First-principles data

compound	functional	remark	result
RuZn3 on 3C-SiC(001)	r2SCAN	-	specific interfacial energy 2.00 J/m^2
P-3m1 Pr2O2Se(0001) with a P63/mmc InSe(0001) overlayer	r²SCAN+rVV10 with HSE06 band edges	4f levels left out	band offset VBM(film) − VBM(substrate) -1.06 eV; band offset CBM(film) − CBM(substrate) -2.94 eV
crystalline MoWC2/a-Al2O3 interface	r2SCAN	a learned potential made the glass; this method failed its lab check	effective gate work function φ_m,eff 4.248 eV
Ag(Sc) solid solution	r2SCAN	-	sensitivity of stacking-fault energy to solute concentration 0.117 mJ/m² per at.%; SF energy of the undoped metal 18.212 mJ/m²; volume change per dissolved impurity atom 3.355 Å³
F-43m GaAs(111)B on R-3m SrUO4(01-12)	r²SCAN+rVV10	-	interfacial work of separation 0.95 J/m^2; shortest interatomic distance across the interface 1.80 angstrom; interface dipole barrier 0.54 eV
GaAs/In0.3125Al0.6875As0.375P0.625 heterojunction on GaAs(110)	HSE06 + spin-orbit coupling	-	band offset CBM(second layer) − CBM(first layer) 0.090 eV; band offset VBM(first layer) − VBM(second layer) 0.608 eV; calculated energy gap of the first layer 1.304 eV; calculated energy gap of the second layer 2.002 eV
Ti3Zr/a-Al2O3 interface	r2SCAN	a learned potential made the glass	Φ_m,vac (separated metal slab) 3.485 eV; work per unit area to separate the interface without relaxation 4.460 J/m^2
VSe2 contact to monolayer SnO	r²SCAN+rVV10 with HSE06 band edges	this method failed a lab check: a barrier's change between two contacts, against spectra	barrier height Φ_Bn 2.717 eV; barrier height Φ_Bp 1.271 eV
AlGaN (6.25% Al)/AlGaN (75% Al) heterojunction on Al0.5625Ga0.4375N(0001)	HSE06 + spin-orbit coupling	-	band offset CBM(second layer) − CBM(first layer) 0.857 eV; calculated energy gap of the first layer 3.422 eV; calculated energy gap of the second layer 4.826 eV
W(110)/lithium niobate-type LiTaO3(10−10) interface	r²SCAN+rVV10	-	equilibrium interface separation d_eq 1.27 angstrom
LaAl0.75In0.25O3/CaZr0.25Sn0.75O3 heterojunction on YGa0.5Lu0.5O3(001)	a dielectric-dependent hybrid + spin-orbit coupling	-	band offset VBM(first layer) − VBM(second layer) 0.776 eV; calculated energy gap of the first layer 6.316 eV; calculated energy gap of the second layer 5.873 eV
Cmc21 HfGeTe4(010)/Im-3 IrP3(110) junction	r²SCAN+rVV10	-	interfacial work of separation 0.75 J/m^2; shortest interatomic distance across the interface 2.59 angstrom; interface dipole barrier 0.22 eV